Calculated properties

compound, system, functional, d_min(N_molecule–H_inhibitor) [Å], vertical distance of the precursor's Hf above the undisturbed layer's highest heavy atom [Å], net Bader charge of the adsorbed molecule [e]
clean W(110), "tetrakis(dimethylamido)hafnium adsorbed on a full inhibitor layer of pinacolborane (bound by HBpin → BC6H12O2* + ½ H2; 2.7 per nm²), 1.48 nm² surface unit cell", r²SCAN+rVV10, 2.55, 2.8, 0.02